DFT results

Formula & Space group & System & Method & Result \\
\hline
BiCuSr (11-20) surface & P-6m2, No. 187 & 9.1 Å slab & r2SCAN & mean distance to the nearest neighbour 2.794 Å; distance between the film's outermost nuclei 7.174 Å; shortest distance between two atoms 2.533 Å \\
RhCu5 & P4/mmm & (110) surface, 3.7 Å film & r2SCAN & mean distance to the nearest neighbour 2.450 Å; distance between the film's outermost nuclei 1.762 Å; shortest distance between two atoms 2.430 Å \\
FeCo5Ga4 & P4/mmm & (110) surface, 6.0 Å film & PBEsol & mean distance to the nearest neighbour 2.404 Å; distance between the film's outermost nuclei 4.416 Å; shortest distance between two atoms 2.351 Å \\
Ge$_{4}$SSe$_{2}$Te & Pm, No. 6 & 2D sheet, 3 layers thick & r²SCAN+rVV10 & mean distance to the nearest neighbour 2.525 Å; height between the outermost atoms 13.85 Å; mean spacing of the layers 5.553 Å \\